wurtzite OZn | PBE | computed direct band gap: 0.884 eV [measured: band gap 3.44 eV (0 K, direct)]
Sc4InN5 (Immm) | WC | computed direct band gap: 0.754 eV